First-principles data

DFT-PBEsol run on CaCo2B2N (#139), P substituting for N (PN), site fraction 1/5 finished: average DOS within approximately ±0.4 eV of the Fermi level = 0.727 states/eV per atom, spin polarisation in the vicinity of the Fermi level = -15.67 %, total spin magnetic moment of the cell = 1.407 μB, max. atomic spin moment ms = 0.250 μB
DFT-r2SCAN run on zircon-type BiVO4, Gd substituting for Bi (Gd_Bi), site fraction 1/6 (remark: doubtful: it includes the strain energy of another functional's geometry) finished: substitution energy E_sub = -6.79 eV
r2SCAN+SOC run on AgCu3 (#123), neutral missing Ag atom (VAg), simulation box of 32 atoms finished: average DOS within approximately ±0.4 eV of the Fermi level = 0.287 states/eV per atom
r2SCAN+SOC run on Ca2RuZn6 (P-3m1) finished: cell volume per atom = 17.9 Å³ per atom
optPBE-vdW run on FePt4Pd4 (I4/mmm), (110) surface, 17.4 Å film (remark: doubtful: it includes the strain energy of another functional's geometry) finished: specific surface energy = 1.70 J m-2
PBE0@PBE run on tetragonal BiOCl (#129), 2D sheet, 2-layer-thick film finished: E_vac − E_VBM = 8.52 eV
DFT-r2SCAN run on ScPt2Ga7 (#69), Sn substituting for Ga (SnGa) (12-fold site), site fraction 1/21 finished: length of lattice vector a = 5.982 Å, unit-cell parameter b = 5.985 Å, c = 19.61 Å, average of the 12 shortest interatomic distances from the doping site = 2.992 Å, relative change in volume per atom = 1.641 %
DFT-r2SCAN run on Ca5Pd2Ge (#69), neutral missing Pd atom (VPd) (site 2 of 2), relative to the pure elements, supercell of 32 atoms (remark: doubtful: a label or description may not fit the structure that was computed) finished: defect formation enthalpy ΔHf = 1.85 eV
DFT-HSE06 run on SrScAs (#129), (100) facet, 14.9 Å slab finished: average DOS within approximately ±0.2 eV of the Fermi level = 0.480 states/eV per atom
r2SCAN+SOC run on Sc4BiSb2 (#122), Ge substituting for Sb (GeSb), site fraction 1/8 (remark: doubtful: it includes the strain energy of another functional's geometry) finished: substitution energy E_sub = 0.29 eV
DFT (LDA) run on ordered Ga0.8Al0.2Sb (#119), neutral missing Al atom (VAl), relative to the pure elements, supercell of 50 atoms (remark: doubtful: it includes the strain energy of another functional's geometry) finished: defect formation enthalpy ΔHf = 2.53 eV
DFT-PBEsol run on ZrPtGa (#189) finished: cell volume per atom = 17.2 Å³ per atom
optB86b-vdW run on Hf4NiSn (#124), (101) facet, 8.4 Å slab (remark: doubtful: it includes the strain energy of another functional's geometry) finished: specific surface energy = 1.81 J m-2
DFT-HSE06 run on Nb3V3IrAu (#146) finished: calculated bandgap = 0.00 eV
DFT-r2SCAN run on Ba2EuCu6Al3 (C2/m) finished: magnetic moment = 0.64 Bohr magnetons per atom
DFT-HSE06 run on Nb2AuC (#160), (11-20) facet, 4.7 Å slab finished: calculated bandgap = 0.00 eV